According to CCSD(T)//ωB97X-D3(BJ), the reaction TiCl(OH)(g) + e⁻ → Ti(OH)⁺(g) + Cl(g) + 2e⁻ (remark: not checked against measurements) has a reaction threshold energy from thermochemistry at 0 K of 11.83 eV.
At the PBE0-D3(BJ)//ωB97X-D3(BJ) level, the gas-phase ion-pair formation e⁻ + GaH(OtBu) → Ga(OtBu)⁺ + H⁻ + e⁻ (remark: not checked against measurements) shows a reaction threshold energy from thermochemistry at 0 K of 9.03 eV.
According to PBE0-D3(BJ)//ωB97X-D3(BJ), the gas-phase dissociative ionization e⁻ + BMe(OMe)2 → B(OMe)2⁺ + CH3 + 2 e⁻ (remark: not checked against measurements) has a reaction threshold energy from thermochemistry at 0 K of 10.48 eV.
At the PBE0-D3(BJ)//ωB97X-D3(BJ) level, electron-impact dissociative attachment of S(O)H2 gas forming H2S and O⁻ (remark: not checked against measurements) shows a reaction threshold energy from thermochemistry at 0 K of 1.42 eV.
According to B2GP-PLYP-D3(BJ)//ωB97X-D3(BJ), the gas-phase dissociative ionization e⁻ + InMeF → InF + CH3⁺ + 2 e⁻ (remark: not checked against measurements) has a reaction threshold energy from thermochemistry at 0 K of 10.19 eV.
At the CCSD(T)//ωB97X-D3(BJ) level, the reaction AlCl2Br(g) + e⁻ → AlCl2⁺(g) + Br(g) + 2e⁻ (remark: not checked against measurements) shows a reaction threshold energy from thermochemistry at 0 K of 12.07 eV.
At the B2GP-PLYP-D3(BJ)//ωB97X-D3(BJ) level, the ionizing collision of an electron with a free COS molecule producing CS + O⁺ + 2e (remark: not checked against measurements) shows a reaction threshold energy from thermochemistry at 0 K of 20.64 eV.
According to B2GP-PLYP-D3(BJ)//ωB97X-D3(BJ), the ionizing collision of an electron with a free CrO2F2 molecule producing CrO2F + F⁺ + 2e (remark: not checked against measurements; the double hybrid and the other functionals disagree; spin-contaminated) has a reaction threshold energy from thermochemistry at 0 K of 24.73 eV.